{"compound": "I4/mmm TiAl3 (001)/Cmc2_1 ZrGeTe4 (010) stack", "method": "r²SCAN+rVV10", "remark": "this method failed a lab check: work of separation", "work of separation [J/m²]": 1.39}
{"compound": "R-3c Ga2O3 (0001)/P-3m1 HfS2 (0001) heterointerface", "method": "r²SCAN+rVV10 with HSE06 band edges", "valence offset (film less substrate) [eV]": -0.0238, "conduction offset (film less substrate) [eV]": 2.76}
{"compound": "Cccm SrGa2Te4(110) on P-3m1 MgBr2(0001), fit 2", "method": "r²SCAN+rVV10 with HSE06 band edges", "valence offset (film less substrate) [eV]": 2.07, "conduction offset (film less substrate) [eV]": -2.54}
{"compound": "Pm-3m Rb3AuO (110)/P6_3mc AlN (11-20) heterointerface", "method": "r²SCAN+rVV10 with HSE06 band edges", "valence offset (film less substrate) [eV]": 4.03, "conduction offset (film less substrate) [eV]": -0.644}
{"compound": "Cmcm NiB(010) on Cm ScAl3N4(010) [wurtzite (11-20)]", "method": "r²SCAN+rVV10", "remark": "this method failed a lab check: work of separation", "work of separation [J/m²]": 1.45}
{"compound": "LaScO3/CaZr0.75Ti0.25O3 on CaZr0.75Ti0.25O3(001)", "method": "a dielectric-dependent hybrid+SOC", "hole barrier from the first layer into the second [eV]": 0.368, "calculated first layer's gap [eV]": 6.21, "calculated second layer's gap [eV]": 4.99}
{"compound": "F-43m InAs (110)/P6_3/m Ba4Ta2O9 (10-10) stack", "method": "r²SCAN+rVV10", "work of separation [J/m²]": 0.642, "shortest distance across [Å]": 2.15, "interface dipole [eV]": 2.10}
{"compound": "BiOCl/BiTeCl heterobilayer", "method": "r²SCAN+rVV10", "binding energy [meV/Å²]": 9.71, "spacing [Å]": 3.25, "interface dipole [eV]": -0.0101}
{"compound": "WSi2N4 on PbI2", "method": "r²SCAN+rVV10", "binding energy [meV/Å²]": 13.2, "spacing [Å]": 3.52, "interface dipole [eV]": -0.0556}
{"compound": "I-42d MgSiAs2(110) on Pnma SrCO3(100)", "method": "r²SCAN+rVV10 with HSE06 band edges", "valence offset (film less substrate) [eV]": 2.85, "conduction offset (film less substrate) [eV]": -1.80}
{"compound": "SnSb2Te4/PtSeTe heterobilayer", "method": "HSE06 with r²SCAN's spin-orbit shift", "calculated lower sheet's gap [eV]": 1.13, "calculated upper sheet's gap [eV]": 0.585}
{"compound": "P6_3/mcm Nb5N6 (0001)/Fm-3m Au (111) stack", "method": "r²SCAN+rVV10", "work of separation [J/m²]": 2.64, "shortest distance across [Å]": 2.86, "contact potential [eV]": -1.71}